[r²SCAN] (110)-oriented tetragonal Ti5SiSb2 surface (space group I4/mcm, No. 140): surface energy = 1.64 J/m2
[r²SCAN] (0001)-oriented hexagonal LiCaSn surface (space group P-6m2, No. 187): surface energy = 0.63 J/m2
[r²SCAN] (110)-oriented orthorhombic CsHgScTe3 surface (space group Cmcm, No. 63): surface energy = 0.25 J/m2
[r²SCAN+rVV10] (20-23)-oriented hexagonal InTe surface (space group P63/mmc, No. 194): surface energy = 0.41 J/m2
[r²SCAN] (110)-oriented orthorhombic TlAuS surface (space group Cmcm, No. 63): surface energy = 0.16 J/m2
[r²SCAN] (10-12)-oriented hexagonal PaB12 surface (space group P63/mmc, No. 194): surface energy = 2.50 J/m2
[GGA-PBEsol] (0001)-oriented rhombohedral InHf6N4 surface (space group R-3m, No. 166): surface energy = 1.71 J/m2
[r²SCAN] CaSi4(CN2)3N4 (space group P2), (001) surface (remark: may be polar): surface energy = 2.27 J/m2
[r²SCAN+rVV10] BONH2 (space group P21/m), (001) surface: surface energy = 0.12 J/m2
[r²SCAN] (101)-oriented tetragonal BaIrSi3 surface (space group I4mm, No. 107): surface energy = 1.05 J/m2
[r²SCAN] (001)-oriented monoclinic LiMn2B7 surface (space group Pm, No. 6), non-spin-polarized: surface energy = 1.71 J/m2
[r²SCAN] (110)-oriented cubic La3Sc2Ga3O12 surface (space group Ia-3d, No. 230): surface energy = 1.52 J/m2